rhombohedral WS2, (0001) in-plane biaxial strain of -0.75% | r²SCAN+D3(BJ) | calculated smallest direct gap 2.091 eV [experiment: unstrained WS2 (3R, R3m): smallest direct gap 2.06 eV (77 K, A exciton transition energy, exciton binding not added)]